formula, system, functional, remark, oxygen-17 quadrupolar coupling C_Q [MHz]
low-density non-crystalline InGaZnO4 (mass density 5.24 g/cm³), "O atom (bonded to 2 In and 1 Ga at 1.84 to 2.10 Å), pristine structure from quench run 6", HSE06 on r²SCAN geometries, such values missed their lab check; a learned potential made the glass, 5.67